Simulation summary

At the GGA-PBEsol level, the Ca3Mg2Ga4(010) surface (space group C2/m) (film thickness 9.0 Å) shows a mean distance to the nearest neighbour of 2.807 Å, a distance between the film's outermost nuclei of 7.130 Å and a shortest distance between two atoms of 2.554 Å.
According to GGA-PBEsol, HfCuGe2 (space group P4/nmm) has a formation energy of -0.48 eV per atom.
According to r²SCAN, a Co atom occupying a Rh lattice site in Hf3Rh2PdGaAl2 (space group Cm) (1/6 substitution) has a substitution energy of 1.24 eV.
According to r²SCAN, the NbIr5Ga4(110) surface (space group P4/mmm) (film thickness 6.2 Å) has a mean distance to the nearest neighbour of 2.557 Å, a distance between the film's outermost nuclei of 4.704 Å and a shortest distance between two atoms of 2.470 Å.
According to HSE06, the (110) surface of IrCoCuAl (space group F-43m) (4.1 Å film) has a density of states within about 0.2 eV of the Fermi level of 0.337 states/eV per atom, a spin polarisation near the Fermi level of -5.15 % and a largest spin moment on one atom of 2.000 μB.
At the SG4 level, the NbRu6Al5(001) surface (space group Immm) (film thickness 12.7 Å) shows a density of states within about 0.2 eV of the Fermi level of 0.809 states/eV per atom.
According to GGA-PBEsol, SrMg5O6 (space group C2/m) has a volume of 10.7 Å³ per atom.
According to r²SCAN, ordered AlP0.75As0.25 (space group P3m1) has a lattice constant a of 3.898 Å and a lattice constant c of 12.81 Å.
According to HSE06, the ScAu2Zn(110) surface (space group Fm-3m) (film thickness 9.2 Å) (remark: doubtful) has a density of states within about 0.2 eV of the Fermi level of 0.432 states/eV per atom.
At the r²SCAN level, a thin film exposing the (0001) face of NbCo3 (~14 Å thick, outermost Co replaced by Cu) (remark: doubtful) shows a work function of 4.97 eV.
At the r²SCAN level, the KCeSe4(100) surface (space group P4/nbm) (film thickness 12.5 Å) (remark: doubtful: it includes the strain energy of another functional's geometry) shows a surface energy of 0.51 J/m².
According to SevenNet-0 (machine-learned potential), YWO4 (space group C2/c) has a volume of 12.8 Å³ per atom.
At the GGA-PBEsol level, the CoPt2(110) surface (space group I4/mmm) (film thickness 9.6 Å) shows a surface energy of 2.52 J/m².
At the r²SCAN+rVV10 level, KGeVCl6 (space group P312) shows a computed band gap of 0.33 eV.
At the EAM (force field) level, Co5PdNi6 (space group Cmmm) shows a volume of 11.4 Å³ per atom.
At the MS1 level, Bi substituting for Pd in kotulskite (PdTe) (space group P63/mmc) (12.5% Bi) shows a density of states within about 0.4 eV of the Fermi level of 0.532 states/eV per atom.
At the r²SCAN level, BaGe7As12 (space group R-3) shows a volume of 24.5 Å³ per atom.
At the r²SCAN+rVV10 level, RuBi2O6 (space group C2/m) shows a density of states within about 0.4 eV of the Fermi level of 0.270 states/eV per atom.
At the BEEF-vdW level, a neutral F vacancy in KTe3O6F (space group R-3) (44-atom cell) shows a net spin moment of the cell of 0.999 μB and a largest spin moment on one atom of 0.083 μB.
At the LDA level, a neutral vacant O site in Y3AlO (space group Pm-3m) (40-atom supercell) shows a density of states within about 0.4 eV of the Fermi level of 0.601 states/eV per atom.
According to HSE06, the (11-20) surface of HfTi3C2As2 (space group P3m1) (4.8 Å film) has a computed band gap of 0.00 eV.
At the PET-OMat-S (machine-learned potential) level, Sc4Ir2Rh (space group R-3m) shows an elastic constant C44 of 53.29 GPa, a Poisson's ratio (Hill average) of 0.350, a longitudinal speed of sound in a polycrystal of 4.621 km/s, a transverse speed of sound in a polycrystal of 2.219 km/s and an elastic Debye temperature of 279.0 K.
At the HSE06 level, SrCa3Zn (space group Cm) (remark: doubtful: it includes the strain energy of another functional's geometry) shows a formation energy of -0.06 eV per atom.
According to MACE-MPA-0+D3(BJ) (machine-learned potential), BeCdSe2 (space group Pna2_1) has a formation energy of -0.66 eV per atom.